At the r2SCAN+SOC level, cadmium tantalum aluminum boride (Cd2TaAlB8) in P6/mmm shows a formation energy of 0.0 eV/atom.
According to PET-OMat-S+D3(BJ) (machine-learned potential), VSbO5 in P4/nmm (remark: without LO-TO splitting) has a highest zone-center phonon of 934 cm-1.